{"formula": "cesium chromium trichloride", "sg": "Cc, monoclinic", "xc": "r2SCAN+U", "largest altermagnetic splitting between spin-up and spin-down bands [eV]": 0.14, "mean altermagnetic spin-splitting energy ⟨ΔE⟩ [eV]": 0.047, "energy gain of the most stable altermagnetic configuration over the lowest non-altermagnetic one [meV per magnetic atom]": 12.4}
{"formula": "SrPbO2", "sg": "R-3m", "xc": "HSE06 hybrid DFT", "calculated E_gap [eV]": 2.5}
{"formula": "HfSeS", "sg": "R3̄m, rhombohedral", "xc": "r2SCAN meta-GGA", "remark": "without LO-TO splitting", "highest optical phonon frequency at Γ [cm⁻¹]": 313}
{"formula": "FeNaGeO₄", "sg": "Pc, monoclinic", "xc": "r2SCAN+U", "average volume per atom [Å3/atom]": 15}